Computed values

Ga$_5$AlN$_4$As$_2$ [P3m1] by MGGAC -> D(E) averaged from about 0.4 eV below to about 0.4 eV above E$_F$ 0.076 states/eV per atom
BaVZnF$_6$ [P312] by ωB97X -> maximum atom-resolved spin moment 2.694 Bohr magnetons
ZrSnO$_4$ [Cmmm] by HSE06 -> calculated minimum direct energy gap 3.959 eV
α-B [R-3m], biaxial ε$_∥$ = +2.4%, (0001) plane by PBEsol -> static ε$_r$ 10 [expt.: unstrained B (β-rhombohedral, R-3m): static permittivity = 10.6]
AlPbP [P3m1] by SCAN+rVV10 -> calculated band gap E$_g$ 0.0 eV
K$_2$CoF$_2$Br$_2$ [C2/m], biaxial ε$_∥$ = +2%, (001) plane by r²SCAN (remark: doubtful: two programs disagree under PBEsol) -> E$_{strain}$ 2.673 meV/atom
VCrIr$_3$Mn$_3$ [P-6m2], uniaxially strained by +2% along [11-20] by PBEsol -> lattice parameter along the a axis 5.247 Å, lattice parameter c 4.098 Å, volumetric mass density 14.17 g cm⁻³, mean NN distance 2.525 Å, shortest center-to-vertex distance in the Cr coordination polyhedron 2.499 Å, d$_{max}$ from Cr to its first coordination shell 2.676 Å
double perovskite NaLa$_2$TaO$_6$, uniaxial strain ∥ [100]: +3%, transverse dimensions constant by PBEsol -> lowest optical phonon frequency at Γ (imaginary shown as negative) 50.41 1/cm, mean high-frequency relative permittivity 4.538, n$_∞$ (orientational average) 2.130
Ba$_2$SnSbO$_6$ [Fm-3m] by HSE06 -> D(E) averaged from about 0.2 eV below to about 0.2 eV above E$_F$ 0.075 states/eV per atom
CrAu$_2$ [P6$_3$/mmc] by LDA (remark: not the ground state) -> magnetization M 0.0 Bohr magnetons per atom
TaWPd$_2$ [P4mm] by r2SCAN+SOC -> cell volume per atom 16 A^3/atom
Hf$_3$TiN$_4$Br$_4$ [Pm] by r2SCAN+D3(BJ) -> volumetric mass density 7.454 g cm⁻³, mean NN distance 2.316 Å, lattice parameter along the a axis 6.165 Å, length of lattice vector b 3.566 Å, lattice parameter c 9.929 Å, lattice parameter β (conventional cell) 101.9 deg